r²SCAN+rVV10 predicts that NF3 on chlorinated r-TiO2(110) with terminal and bridging Cl densities of 2.6 and 2.6 nm⁻² (adsorbed as the whole molecule, 0.87 per square nanometre) has a shortest bond from adsorbate F to surface Ti of 2.38 Å and a largest change in F-N bond length on adsorption of 0.086 Å.